Computed values

Task: estimate the HSE06 hybrid DFT result for Sc on Zr's site next to a vacancy of O in monoclinic ZrO2 in P21/c (charge 0, spin 1/2, on the O site with 3 Zr at a mean 2.09 Å, about C1 symmetry, nucleus: Zr with 6 O at 2.04 to 2.26 Å, 3.45 Å from the atom with the most spin) (remark: not checked against measurements).
Answer: e²qQ/h (⁹¹Zr) -43.4 MHz and electric field gradient asymmetry parameter 0.81